DFT results

a-InGaZnO4 (low density, 5.24 g/cc), O atom (neighbours Ga at 1.87 Å (which has 4 O), Ga at 1.88 Å (3 O), In at 2.12 Å (5 O); 3.14 Å from the defect) at an O vacancy holding one H (charge 0; as H on metal; the missing O was bonded to 1 Ga and 2 Zn; nearest metals Ga at 1.8 Å, Zn at 1.9 Å, Zn at 2.1 Å, Zn at 2.8 Å and Zn at 3.8 Å) by HSE06 on r²SCAN geometries (remark: a learned potential made the glass; it may ionize in a larger cell; this form is never the stable one in HSE06) -> net s spin on the atom (in its PAW sphere) 0.005 electrons, net p spin on the atom (in its PAW sphere) 0.022 electrons